[DFT-PBEsol] PbSe, sheet: valence band maximum below the vacuum level = 4.4 eV
[SCAN] Ge₂NCl, nanosheet: valence band maximum below the vacuum level = 4.8 eV
[HSE06@PBE] cadmium indium aluminum sulfide (CdInAlS₄), nanosheet (remark: doubtful): valence band maximum below the vacuum level = 6.0 eV
[DFT-PBE] YLuCl6, sheet, +0.75% biaxial strain in its plane: valence band maximum below the vacuum level = 8.3 eV
[PBE+D3] Cd₂PCl, nanosheet, in-plane uniaxial ε = +0.8%, ⊥ shortest lattice translation (remark: doubtful): valence band maximum below the vacuum level = 4.5 eV
[HSEsol] WSSe, nanosheet (remark: doubtful): valence band maximum below the vacuum level = 5.6 eV
[DFT-PBEsol] Sc₂SeTe₂, nanosheet, in-plane uniaxial ε = +2%, ⊥ shortest lattice translation: valence band maximum below the vacuum level = 5.4 eV
[DFT-PBE] WMoS4, sheet: valence band maximum below the vacuum level = 5.7 eV
[DFT-PBEsol] plumbous oxide (PbO), nanosheet, uniaxial Δa/a0 = +0.5%, with a the shortest lattice vector: valence band maximum below the vacuum level = 4.7 eV
[HSE06@PBE] GeBrI, nanosheet, +0.5% in-plane biaxial strain (remark: doubtful): valence band maximum below the vacuum level = 6.8 eV
[PBEsol+D3(BJ)] BiSbTe₃, nanosheet, +1.6% in-plane biaxial strain: valence band maximum below the vacuum level = 5.1 eV
[MS2] GeSb2Se4, sheet (remark: doubtful): valence band maximum below the vacuum level = 5.6 eV
[DFT (LDA)] germanium(II) selenide (GeSe), nanosheet, uniaxial Δa/a0 = +6%, with a the shortest lattice vector (remark: doubtful: the k-points may have missed a band edge, or a crossing of bands): valence band maximum below the vacuum level = 4.5 eV
[revPBE] BiSb₅Te₉, nanosheet, in-plane uniaxial ε = +1%, ⊥ shortest lattice translation: valence band maximum below the vacuum level = 5.0 eV
[DFT-HSE06] ZrSnSSe₃, nanosheet (remark: doubtful: the step to a band edge, which was taken from another method's bands, may not hold here): valence band maximum below the vacuum level = 6.4 eV
[rev-vdW-DF2] moly disulfide (MoS₂), nanosheet, +0.5% in-plane biaxial strain: valence band maximum below the vacuum level = 5.9 eV
[revPBE+D3] indium gallium selenide (In₃GaSe₄), nanosheet, +1% in-plane biaxial strain (remark: doubtful): valence band maximum below the vacuum level = 5.6 eV
[rSCAN] In₃Se₂S, nanosheet, +1% in-plane biaxial strain (remark: doubtful): valence band maximum below the vacuum level = 6.4 eV
[DFT-r2SCAN] Hf₂S₂SeTe, nanosheet: valence band maximum below the vacuum level = 5.2 eV
[DFT (LDA)] magnesium monoxide (MgO), nanosheet: valence band maximum below the vacuum level = 5.5 eV
[DFT-r2SCAN] Hf₄P₂TeSe₃Cl₂, nanosheet (remark: doubtful): valence band maximum below the vacuum level = 5.2 eV
[DFT (LDA)] BiSbSe₃, nanosheet, +2.25% in-plane biaxial strain: valence band maximum below the vacuum level = 5.9 eV
[DFT-PBEsol] lithium bismuth bromide (LiBiBr₄), nanosheet, -0.5% in-plane biaxial strain: valence band maximum below the vacuum level = 7.0 eV
[DFT-PBEsol] arsenious sulfide (As₂S₃), nanosheet, in the As₂Se₃ lattice: valence band maximum below the vacuum level = 5.8 eV